Simulation summary

When NbPdZn2 [#123] is calculated with rVV10 (remark: doubtful: it relaxed to a cell whose proportions differ from the given one's by over 8%), the formation enthalpy is -0.25 eV atom⁻¹.
When ordered In0.25Ga0.75As [#6] is calculated with LDA (remark: doubtful: it includes the strain energy of another functional's geometry), the formation enthalpy is -0.27 eV atom⁻¹.
We ran MS2 on Hf3SnSe5Te3 [P3m1] (remark: doubtful: it includes the strain energy of another functional's geometry) and found that its formation enthalpy is -0.94 eV atom⁻¹.
We ran r2SCAN+D3(BJ) on GaSbO4 [#216] and found that its formation enthalpy is -1.39 eV atom⁻¹.
When Na2CuTaS4 [#121] is calculated with PBEsol, the formation enthalpy is -0.87 eV atom⁻¹.
When PbSn2SSe2 [#164] is calculated with LDA (remark: doubtful: it includes the strain energy of another functional's geometry), the formation enthalpy is -0.47 eV atom⁻¹.
We ran PET-OMat-S (machine-learned potential) on Ta7Al [#65] and found that its formation enthalpy is -0.04 eV atom⁻¹.
We ran PBEsol on RuMo3C2N2 [#164] and found that its formation enthalpy is -0.26 eV atom⁻¹.
When In2Sn [#12] is calculated with PET-MAD-S 1.6 (machine-learned potential), the formation enthalpy is 0.07 eV atom⁻¹.
When TaZrC2 [R3m] is calculated with r2SCAN, the formation enthalpy is -0.67 eV atom⁻¹.
We ran LDA on MgCdSn2P4 [I-4] and found that its formation enthalpy is -0.20 eV atom⁻¹.
When Rh2MgIn [#123] is calculated with RPA@r2SCAN, the formation enthalpy is -0.53 eV atom⁻¹.